First-principles data

amorphous SiO2 with 4.1 OH per nm², reaction O-H* + HfCp2Me2 → O-Hf(C5H5)2Me* + CH4 (HfCp2Me2 = bis(cyclopentadienyl)dimethylhafnium) at a full inhibitor layer of butylphosphonic acid (bound by BuPO3H2 + OH* → PC4H10O3* + H2O; 3.4 per nm²), less one molecule per cell,, 1.45 nm² cell by optB88-vdW//r2SCAN+rVV10 (remark: not checked against measurements; a spectator ligand has slipped on or left its metal; one patch of a glass that a learned potential made; the slab has a lower form) → reaction energy from the separated reactants to the adsorbed products -1.25 eV, overall energy change of reaction from isolated reactants to isolated products -1.50 eV
Si(001)-(2×1) with SB steps lacking rebonded edge atoms and H passivation away from the reaction site, reaction Cl* + H* → HCl(g) (recombinative desorption) at two neighbouring atoms of a step's edge (Ge-Cl and Ge-H), 4.73 nm² supercell by rev-vdW-DF2//r2SCAN+rVV10 (remark: not checked against measurements; a state with two lone dangling bonds may have a lower, spin-polarized form) → reaction energy to the adsorbed products, before desorption 1.86 eV
AlF* dissociation to Al* and F* on Al-terminated Al3Ti(110) by RPBE//rev-vdW-DF2 (remark: this method puts whole depositions too far uphill) → ΔE_rxn (species adsorbed separately) 0.38 eV
reaction Mo((CH3)3CN)2Cl2* + Zn* → Mo((CH3)3CN)2Cl* + ZnCl* on Mo(110) by rev-vdW-DF2 (remark: this method puts whole depositions too far uphill) → ΔE_rxn (species adsorbed separately) 0.48 eV
dissociation step *CCN → *CN + *C on the (111) facet of Rh by optB88-vdW//rev-vdW-DF2 (remark: not checked against measurements) → ΔE_rxn (species adsorbed separately) 0.04 eV
SiCl* dissociation to Cl* and Si* on the Ru(0001) surface by r2SCAN+rVV10//rev-vdW-DF2 (remark: not checked against measurements) → ΔE_rxn (species adsorbed separately) -0.42 eV
clean Si(001)-2×1, reaction Ge2H6(g) → GeH3* + GeH3* (dissociative adsorption; the two halves go to facing atoms of two dimer rows) at whichever two nearby dimer atoms give the lowest path (bare Si and bare Si), 2.36 nm² cell by r2SCAN+rVV10 (remark: not checked against measurements; a state with two lone dangling bonds may have a lower, spin-polarized form) → energy change on going from the separated reactants to the product -2.27 eV
reaction Ti(cyclo[CCHCHCHCHCH])(C6H6)* → Ti(C6H6)* + cyclo[CCHCHCHCHCH]* on Si-terminated C54-TiSi2(111) by rev-vdW-DF2 (remark: this method puts whole depositions too far uphill) → ΔE_rxn (species adsorbed separately) -0.99 eV
reaction AlI* + H* → Al* + HI* on Al-terminated θ-CuAl2(001) by r2SCAN+rVV10//rev-vdW-DF2 (remark: this method puts whole depositions too far uphill) → ΔE_rxn (species adsorbed separately) 1.29 eV
amorphous TiO2 film surface with an areal OH density of 4.1/nm², reaction Ru(tmm)(CO)3 → Ru(tmm)(CO)2* + CO (Ru(tmm)(CO)3 = tricarbonyl(trimethylenemethane)ruthenium) at a full inhibitor layer of acetic acid (bound by AcOH + OH* → C2H3O2* + H2O; 4.1 per nm²), less one molecule per cell,, surface cell area 1.46 nm² by r2SCAN+rVV10 (remark: not checked against measurements; one patch of a glass that a learned potential made) → reaction energy from the separated reactants to the adsorbed products 0.58 eV, overall energy change of reaction from isolated reactants to isolated products 0.85 eV
amorphous Al2O3 film surface with an areal OH density of 7.2/nm², reaction O-H* + Mo(MeCp)(CO)2(NO) → O-Mo(CO)2(NO)* + MeCpH (Mo(MeCp)(CO)2(NO) = dicarbonyl(methylcyclopentadienyl)(nitrosyl)molybdenum) at a full inhibitor layer of (dimethylamino)trimethylsilane (bound by SiMe3(NMe2) + H* → SiC3H9* + C2H7N; 2.7 per nm²), less one molecule per cell,, surface cell area 1.11 nm² by HSE06-D3(BJ)//r2SCAN+rVV10 (remark: not checked against measurements; one patch of a glass that a learned potential made; the slab has a lower form) → reaction energy from the separated reactants to the adsorbed products 0.29 eV, overall energy change of reaction from isolated reactants to isolated products 0.94 eV
surface decomposition of SiFI2* to SiFI* + I* on the Si termination of Mo3Si(110) by r2SCAN+rVV10//rev-vdW-DF2 (remark: not checked against measurements) → ΔE_rxn (species adsorbed separately) 0.11 eV